First-principles data

When Zr5MoC2N4 (P-6m2) is calculated with r²SCAN, the electrical resistivity at 300 K is 49.5 micro-ohm cm.
We ran PBEsol on ZrTiGe (P4/nmm) and found that its electrical resistivity at 300 K is 34.8 micro-ohm cm.
We ran PBEsol on HfZrTa$_2$Si$_2$ (Cm) and found that its electrical resistivity at 300 K is 27.1 micro-ohm cm.
When Li$_2$PtIn (F$\bar{4}$3m) is calculated with PBEsol, the electrical resistivity at 300 K is 8.9 micro-ohm cm.
When Hf$_2$MoVN$_2$ (Pm) is calculated with PBEsol, the electrical resistivity at 300 K is 42.0 micro-ohm cm.
When Rh$_4$TiAl$_5$ (P4/mmm) is calculated with r²SCAN, the electrical resistivity at 300 K is 16.1 micro-ohm cm.
We ran PBEsol on Nb2WMoC4 (P3m1) and found that its electrical resistivity at 300 K is 27.8 micro-ohm cm.
We ran PBEsol on Sc2Si3 (Fdd2) and found that its electrical resistivity at 300 K is 51.1 micro-ohm cm.
We ran PBEsol on AgInGa (Ima2) (using the AgInSn cell parameters) and found that its electrical resistivity at 300 K is 35.6 micro-ohm cm.
We ran PBEsol on Ni$_6$SnAs (P4/mmm) and found that its electrical resistivity at 300 K is 29.5 micro-ohm cm.
We ran PBEsol on HfTiAgCu (P4mm) and found that its electrical resistivity at 300 K is 16.4 micro-ohm cm.
When PtCoSi (F$\bar{4}$3m) is calculated with r²SCAN, the electrical resistivity at 300 K is 4.0 micro-ohm cm.